First-principles data

HSE06 hybrid DFT gives N on C's site next to a vacancy of Si in 3C-SiC (F-43m) (3C polytype, charge 0, spin 3/2, about C3v symmetry, nucleus: C with 3 Si at 1.84 Å, with the most spin, mean of 3 alike) (remark: a state with opposed spins is lower; not HSE06's ground state) a smallest-magnitude principal component of the carbon-13 HFC tensor of 14.2 MHz, a principal ¹³C hyperfine coupling constant of intermediate magnitude of 14.4 MHz, a ¹³C hyperfine principal value Azz (largest in magnitude) of 78.8 MHz and a core spin-polarisation contribution to the ¹³C Fermi contact term of -24.6 MHz.

HSE06 hybrid DFT predicts that the carbon self-interstitial (C_{i}) in C (carbon) (Fd-3m) (charge -1, spin 1/2, about C2v symmetry, nucleus: C with 3 C at 1.30 to 1.40 Å, part of the defect, 1.3 Å from the atom with the most spin) has a smallest-magnitude principal component of the carbon-13 HFC tensor of -27.7 MHz, a principal ¹³C hyperfine coupling constant of intermediate magnitude of -28.8 MHz, a ¹³C hyperfine principal value Azz (largest in magnitude) of -35.6 MHz and a core spin-polarisation contribution to the ¹³C Fermi contact term of 1.35 MHz.